First-principles data

With r²SCAN, we obtain for R1 phase of Au$_{3}$Zn an absorptive part of the interband relative permittivity at 0.5 eV of 140, an absorptive part of the interband relative permittivity at 0.75 eV of 121, an absorptive part of the interband relative permittivity at 1 eV of 75, an absorptive part of the interband relative permittivity at 1.25 eV of 34, an absorptive part of the interband relative permittivity at 1.5 eV of 17 and an absorptive part of the interband relative permittivity at 2 eV of 7.5. Calculations on Mg2Au2In [P4/mbm] with r²SCAN yield a nearest-neighbour Mg–Au distance of 2.77 angstrom and a nearest-neighbour Au–In distance of 2.90 angstrom. Calculations on NbIn [I4/mmm] with r²SCAN yield a magnitude of e²qQ/h at the In site of 277 MHz and a frequency of the uppermost In NQR line of 43.9 MHz. With r²SCAN, we obtain for La$_{6}$AuIn$_{5}$ [Immm] a nearest-neighbour La–Au distance of 3.30 angstrom and a nearest-neighbour La–In distance of 3.37 angstrom. With r²SCAN, we obtain for Tl3Sc(BO3)2 [P-3m1] an electron DOS mass m$_{de}$ of 2.6 m₀, an effective density of states at the conduction band edge at 300 K of 1.1e+20 per cm³, an energy separation to the next conduction band of 0.21 eV, an effective mass (holes) of 2.6 m₀, a hole density-of-states effective mass of 4.5 m₀ and an effective density of states in the valence band at 300 K of 2.4e+20 per cm³. With r²SCAN, we obtain for Co2Si3 [P-4c2] a mean atomic volume of 12 Å^3/atom. Calculations on Ba$_{2}$RhAs [P2$_{1}$/m] with HSE06 yield a computed smallest direct gap of 0.27 eV, a computed band gap with SOC of 0.11 eV and a computed direct band gap with SOC of 0.28 eV. With r²SCAN, we obtain for Ba$_{2}$Sr$_{2}$Pt [P4/mmm] a ratio of absorption cross-section to particle volume for a small sphere suspended in water at wavelengths of 400 to 700 nm of 42 μm²/μm³ and a ratio of absorption cross-section to particle volume for a small sphere suspended in water at wavelengths of 700 to 1350 nm of 8.0 μm²/μm³.